First-principles data

BiSb₃SeTe₅, sheet, in-plane uniaxial ε = +4%, ⊥ shortest lattice translation, other dimensions kept constant / r²SCAN / ⟨d_NN⟩ 2.917 Å / geometric thickness (center to center of the outermost atoms) 7.416 Å / shortest Te–neighbor distance in the first coordination shell 2.906 Å / d_max from Te to its first coordination shell 3.474 Å
monoclinic BaMg₂AsBi (Cm), Cm atomic arrangement with 61% mixed pairs / AM05 (remark: doubtful: it includes the strain energy of another functional's geometry) / relative energy taking the Cm atomic ordering with 50% unlike-species pairs as zero -8.390 meV atom⁻¹
rhombohedral AgTmS₂ (R-3m) / LDA (VWN) / near-Fermi-level density of states (DOS, window half-width ≈ 0.2 eV) 3.645 states/eV per atom / average electron speed at the Fermi level 0.546 10⁵ m/s / spin polarisation of the electronic states near the Fermi level -86.87 % / maximum site-projected spin moment 1.514 μ_B
trigonal Be₃ZnS₂Te₂ (P3m1) / GGA-PBEsol / calculated direct band gap 0.886 eV
tetragonal IrRhIn₄ (P4/mmm) / PET-OMAD-S (machine-learned potential) / formation energy per atom -0.2 eV atom⁻¹
cubic TaZn₇ (Fm-3m), uniaxial ε_[111] = +3%, ε_⊥ = 0 / HSEsol / calculated band gap 0.0 eV
orthorhombic MgCd₂SSe₂ (Imm2) / HSE / volume 27 Å^3/atom
trigonal TaSi₅CGe₅ (P3m1) / HSE / near-Fermi-level density of states (DOS, window half-width ≈ 0.4 eV) 0.293 states/eV per atom